Calculations on Rh6PdCu [C2] with DFT-r2SCAN yield a ΔHf of 0.1 eV per atom.